Simulation summary

* α-Al2O3 [R-3c], Ge on Al's site next to interstitial H, charge -1, spin 1/2, about C3 symmetry, nucleus: Al with 6 O at 1.80 to 1.99 Å, 3.83 Å from the atom with the most spin, mean of 3 alike: hybrid DFT (HSE06) (remark: the isotropic part lacks core polarization) ²⁷Al Fermi contact coupling A_iso 3.88 MHz, b(²⁷Al) = (A∥ − A_iso)/2 0.56 MHz
* Pt (platinum) [Fm-3m, cubic], pure shear stress on the (111) plane in the [-1-12] direction: RPBE (remark: sensitive to the electronic smearing) τ_true at shear strain γ = 1.4% 0.65 GPa, τ_true at shear strain γ = 3.5% 1.67 GPa
* Ar/1H-WS2 (one Ar atom, pristine free-standing monolayer): rev-vdW-DF2 on r2SCAN+rVV10 geometries (remark: r2SCAN+rVV10 missed its lab check on the few such cases measured; partly strain, at r2SCAN+rVV10's lattice constant) permeation transition-state energy relative to the gas phase 13.83 eV, energy difference between the permeation transition state and the physisorbed state 13.93 eV
* unsupported (101) nanosheet comprising 8 cationic layers of orthorhombic Pca21-HfO2, polar axis along c, clean surfaces: r2SCAN+rVV10 (remark: not checked against measurements; it may have no barrier to the lower form; only metastable) average M–O_2c bond length on the negative polar face 1.98 Å, ⟨q_Bader⟩ of O bound to 2 cations at the P− face -1.24 e, average M–O_3c bond length on the negative polar face 2.12 Å, ⟨q_Bader⟩ of O bound to 3 cations at the P− face -1.30 e
* fcc Cu(111)–I4/mmm Pt2Si(112) contact, stacking from bottom to top, 16:4 coincidence cell, strain ≤ 2.4%, close-packed rows rotated by 10° from one crystal to the next: r2SCAN + Landauer transport (remark: this method missed its lab check on sharp joins of pure metals; an idealized interface) Sharvin-corrected specific resistance 1.02 fΩ m², mean electron reflection probability for incidence from the lower Cu 57.4 %, averaged electron reflection probability from the overlying Pt2Si side 39.0 %, areal Landauer conductance 0.4748 ×10¹⁵ S/m²
* the intermediate in the aqueous cleavage of the Si-O bond of Si(OH)F2-OSiH3 (a cluster model of SiO2) by H2PO4⁻, 3 further explicit waters, etchant at 1 mol/L, associative path; at this point: adduct: ωB97M-V/SMD//B3LYP-D4 WBI(Si–O_leaving) 0.69, net atomic charge of the silicon centre from intrinsic atomic orbitals 1.96 e, q_IAO(leaving O) -1.03 e
* clean (110) surface of tungsten, Cl atom (bonded to 3 W of the surface) of the adsorbed product of the step MoCl5 → MoCl4* + Cl*, adsorption density 0.88 nm⁻²: PBEsol ΔSCF on r2SCAN+rVV10 geometries (remark: not checked against measurements; the product may have lower forms) Cl 2p3/2 XPS chemical shift referenced to Cl bonded to H in the free HCl molecule after addition of the adsorbate-free surface's work function -2.88 eV
* NH3 adsorption complex on clean Ru(0001), adsorbed without dissociation, 0.99/nm²: RPBE shortest N_ads–Ru_surf bond distance 2.25 Å
* reaction CO* → C* + O* on Si-terminated hexagonal MoSi2(10-11): rev-vdW-DF2 (remark: not checked against measurements) reaction energy relative to isolated adsorbed species, without coadsorbate interactions -0.80 eV
* diffusion of the interstitial Al along the Σ3 (112)[1-10] symmetric tilt grain boundary in rock-salt TiN: DFT (r2SCAN) (remark: not checked against measurements) migration activation energy Ea,m parallel to [1-10] 2.38 eV
* Si-Si bond cleavage in SiH2(OH)-SiH(SiH3)2 (a cluster model of silicon) by F⁻ in aqueous solution, 1 M etchant, 3 more waters treated explicitly, associative channel: PBE0-D3(BJ)/SMD//B3LYP-D4 (remark: this method missed its lab check; in ωB97M-V/SMD it lies below a neighboring minimum, so is no barrier from that side) ΔG(separated reactants → TS2) for Si–Si bond cleavage at 25 °C 36.4 kJ/mol
* single hydrogen atom at an oxygen vacancy site in amorphous In-Ga-Zn oxide, cation ratio In:Ga:Zn = 2:1:3, -1 charge state, H–Ga and H–Zn bond lengths 1.55 and 1.97 Å, shortest H···O distance 2.46 Å: DFT (r2SCAN) (remark: a learned potential made the glass; this method's wavenumbers just missed their lab check) highest harmonic wavenumber of H 1985 cm^-1, net Bader charge of H -0.42 e
* MeOH adsorbed on bare bixbyite Y2O3(111), coverage 0.52 per nm², reacted: split into CH3O (on Y) and H (on O), 1 O-H bond opened: rev-vdW-DF2//r2SCAN+rVV10 (remark: other products may be lower) energy change on reactive adsorption of the gas-phase molecule (negative if exothermic) -2.22 eV
* reduced-density amorphous InGaZnO4 (ρ = 4.75 g cm⁻³), O atom (bonded to 3 In and 1 Ga; to 3 In without the defect; 2.45 Å from the defect) at an O vacancy (charge +2; the missing O was bonded to 1 In, 1 Ga and 1 Zn; nearest metals Ga at 2.1 Å, In at 2.5 Å, Zn at 2.5 Å, In at 3.3 Å and Ga at 3.4 Å): LAK on r2SCAN geometries (remark: such values missed their lab check; a learned potential made the glass) ¹⁷O quadrupolar coupling constant C_Q 2.22 MHz
* the reaction NbCl5* + Si* → NbCl4* + SiCl* on Si-terminated NbSi2(10-12): optB88-vdW//rev-vdW-DF2 (remark: the same calculation in rev-vdW-DF2 missed its lab check; the saddle has no imaginary mode on a rigid slab) transition-state energy relative to the separately adsorbed reactants 1.14 eV
* clean NiSi(010) slab (Miller indices referred to the Pnma cell with b shortest), surface Ni atom (bonded to 4 Si, and to C of the adsorbate; level with the adsorbate-free surface's top heavy atom) beside reacted EtCOOH (split into C3H5O (on Ni and Si) and OH (on Si)), adsorption density 0.89 nm⁻²: RPBE ΔSCF on r2SCAN+rVV10 geometries (remark: its lab check passed, but had no case like this; the thin slab distorts; the surface is metastable, as it has a lower form; other products may be lower) ΔEB(Ni 2p3/2) relative to the substrate line -0.72 eV